{"formula": "reduced-density amorphous InGaZnO4 (ρ = 5.53 g cm⁻³)", "case": "In atom (bonded to 5 O; to 4 O without the defect; 3.10 Å from the defect) at interstitial H (charge -1; as a hydroxyl; nearest metals Ga at 2.4 Å, In at 2.6 Å, In at 2.7 Å, Ga at 2.7 Å and Ga at 2.9 Å)", "xc": "LAK on r2SCAN geometries", "remark": "such values missed their lab check, which had only other elements; a learned potential made the glass; metals trap two of the electrons, and in HSE06 such forms are almost never as stable as charge +1", "C_Q (e²qQ/h) of ¹¹⁵In [MHz]": -343}